Computed values

PBE run on TiZr2NbO8 (I-4) (remark: doubtful) finished: DOS near EF (about ±0.4 eV) = 0.374 states/eV per atom
PBE+D3(BJ) run on BiSbSeTe2 (Cm), +4.5% biaxial strain in the (001) plane finished: E(ε) − E(0) = 19.33 meV atom⁻¹, average in-plane stress (tensile positive) = 2.078 GPa
PBE run on spinel Cr2CdS4 (Fd-3m), spins ferromagnetic finished: calculated band gap = 0.51 eV [expt.: Cr2CdS4 (spinel, Fd-3m): optical gap = 1.6 eV (298 K)]
PET-MAD-S 1.6 (machine-learned potential) run on t-ZrO2, at 8 GPa finished: softest optical mode frequency at q = 0 (negative if unstable) = 132.1 1/cm